hexagonal TaB2(10-11) contact on tetragonal ZrO2(100) by r2SCAN+rVV10 with HSE06 band edges (remark: this method failed a lab check: a barrier's change between two metals on one substrate) => Ec − EF at the interface 1.59 eV, EF − Ev at the interface 4.10 eV
Er3Si5 contact on GaP(100) by r2SCAN with HSE06 band edges (remark: this method failed a lab check: a barrier's change between two contacts on one III–V crystal; this method failed a lab check: a barrier's change between two nitrides or other such compounds on Si or Ge; 4f levels left out) => Ec − EF at the interface 0.70 eV, EF − Ev at the interface 1.53 eV
Re contact on 4H-SiC(0001) by r2SCAN with HSE06 band edges (remark: this method failed its lab check) => Ec − EF at the interface 1.59 eV, EF − Ev at the interface 1.55 eV [lab value: Re on SiC (6H): Schottky barrier for electrons = 0.8 eV (single crystal, (0001) face, 298 K, n-type, Si-face, XPS)]
orthorhombic Ir3Si4(100) contact on orthorhombic BaB2Se6(001) by r2SCAN+rVV10 with HSE06 band edges (remark: this method failed a lab check: a barrier's change between two metals on one substrate) => Ec − EF at the interface 0.90 eV, EF − Ev at the interface 1.69 eV
Ni(001)/LaInO3(100) interface by r2SCAN+rVV10 with HSE06 band edges => Ec − EF at the interface 1.42 eV
Sc on In2AsP(110) by r2SCAN with HSE06 band edges (remark: this method failed a lab check: a barrier's change between two contacts on one III–V crystal; this method failed a lab check: a barrier's change between two nitrides or other such compounds on Si or Ge) => Ec − EF at the interface -0.08 eV, EF − Ev at the interface 0.83 eV
amorphous B0.9Al0.1O1.5 gate dielectric on 1L MoS2 by r2SCAN with hybrid band edges (remark: a learned potential made the glass; this method failed its lab check) => electron barrier height 3.479 eV, hole barrier height 4.465 eV
Y(10-10)–1L ZrS2 interface by r2SCAN+rVV10 with HSE06 band edges (remark: this method failed a lab check: a barrier's change between two contacts, against spectra) => Ec − EF at the interface 0.493 eV, EF − Ev at the interface 1.493 eV
amorphous AlTaO4 on monolayer WS2 by r2SCAN with hybrid band edges (remark: a learned potential made the glass; this method failed its lab check) => electron barrier height 1.162 eV, hole barrier height 3.11 eV
Ni3Ge contact on β-Ga2O3(100) by r2SCAN with HSE06 band edges (remark: this method failed its lab check) => Ec − EF at the interface 0.62 eV, EF − Ev at the interface 3.56 eV
Pt substituting for Ti at the TiN(001)/Si(001) interface, 1.35×10¹⁴ per cm² by hybrid DFT (HSE06) (remark: an idealized interface; the same calculation in r2SCAN failed its lab check) => electron SBH 0.84 eV, ΦBp 0.31 eV
monoclinic TiO(20-1) contact on cubic AlSb(100) by r2SCAN+rVV10 with HSE06 band edges (remark: this method failed a lab check: a barrier's change between two metals on one substrate) => Ec − EF at the interface 0.91 eV, EF − Ev at the interface 0.65 eV
La(111)/LaOBr(001) interface by r2SCAN+rVV10 with HSE06 band edges => Ec − EF at the interface 0.58 eV
Mo3Si contact on diamond(100) by r2SCAN with HSE06 band edges (remark: this method failed its lab check) => Ec − EF at the interface 4.42 eV, EF − Ev at the interface 0.88 eV
C2/c Cu6Sn5(100) on I-42d SiO2(100) by r2SCAN+rVV10 with HSE06 band edges (remark: this method failed a lab check: a barrier's change between two metals on one substrate) => Ec − EF at the interface 3.22 eV, EF − Ev at the interface 4.60 eV
hexagonal MoP(0001) contact on orthorhombic Ag2GeS3(010) by r2SCAN+rVV10 with HSE06 band edges (remark: this method failed a lab check: a barrier's change between two metals on one substrate) => Ec − EF at the interface 0.67 eV, EF − Ev at the interface 0.95 eV
ZrNi contact on AlN(10-10) by r2SCAN with HSE06 band edges (remark: this method failed its lab check) => Ec − EF at the interface 2.46 eV, EF − Ev at the interface 3.15 eV
Zr2Si contact on CdTe(001) by r2SCAN with HSE06 band edges (remark: this method failed its lab check) => Ec − EF at the interface 0.73 eV, EF − Ev at the interface 0.51 eV
Fm-3m LaBi(100) on P31c Si3N4(10-10) by r2SCAN+rVV10 with HSE06 band edges (remark: this method failed a lab check: a barrier's change between two metals on one substrate) => Ec − EF at the interface 3.70 eV, EF − Ev at the interface 2.44 eV
Ir(111)/NaCl(110) interface by r2SCAN+rVV10 with HSE06 band edges => Ec − EF at the interface 3.11 eV
orthorhombic Ti3B4(001) contact on cubic ZnGa2O4(111) by r2SCAN+rVV10 with HSE06 band edges (remark: this method failed a lab check: a barrier's change between two metals on one substrate) => Ec − EF at the interface -0.61 eV, EF − Ev at the interface 5.03 eV
amorphous Si0.9Lu0.1O1.95 gate dielectric on Si by r2SCAN with hybrid band edges (remark: a learned potential made the glass; this method failed its lab check) => electron barrier height 2.852 eV, hole barrier height 4.941 eV
MgGa2 contact on GaN(0001) by r2SCAN with HSE06 band edges (remark: this method failed its lab check) => Ec − EF at the interface 0.84 eV, EF − Ev at the interface 2.32 eV
cubic ScPt(110) contact on tetragonal ZnSnAs2(110) by r2SCAN+rVV10 with HSE06 band edges (remark: this method failed a lab check: a barrier's change between two metals on one substrate) => Ec − EF at the interface -0.07 eV, EF − Ev at the interface 0.71 eV